Simulation summary

| formula | symmetry | theory | remark | In-site bond length averaged over the 12 nearest neighbours [Å] |
|---|---|---|---|---|
| InAl5 | P2/m | PBE | - | 3.009 |
| Al<sub>5</sub>In<sub>3</sub> | P2/m, monoclinic | r2SCAN | doubtful: the cells may differ in a second way, such as a distortion that only some of them made, so their differences needn't come from the stated change | 3.092 |
| In<sub>2</sub>PdPt | C2/m, monoclinic | PBE | - | 3.001 |